DFT results

At the TASK level, an O vacancy with added NH near the interface of nitrided SiO2 on the polar faces of 4H-SiC (0.9 Å into the amorphous SiO2 from interface 1, the Si face, (0001), of 4H-SiC against nitrided SiO2) (remark: one site in one model; a metastable level in HSE06; the passivant doesn't stay bonded at the defect; the same calculation in HSE06 missed its lab check) shows a transition level above valence band of 4H-SiC (-1/-2) of 1.99 eV.
At the HSE06 level, C_i near the Al2O3/4H-SiC(0001) interface (1.1 Å into amorphous Al2O3 from interface 1 (Si face, (0001), of 4H-SiC), bonded to 1 Al + 2 O at charge +2 and to 3 Al + 1 O at charge -2) (remark: one site in one model; includes a wider rearrangement of the stack; this method missed its lab check) shows a transition level above valence band of 4H-SiC (+2/+1) of 1.34 eV, a transition level below conduction band of 4H-SiC (+2/+1) of 1.79 eV, a transition level above valence band of amorphous Al2O3 (+2/+1) of 3.05 eV, a transition level below conduction band of amorphous Al2O3 (+2/+1) of 2.38 eV, a transition level above valence band of 4H-SiC (+1/0) of 1.58 eV and a transition level below conduction band of 4H-SiC (+1/0) of 1.56 eV.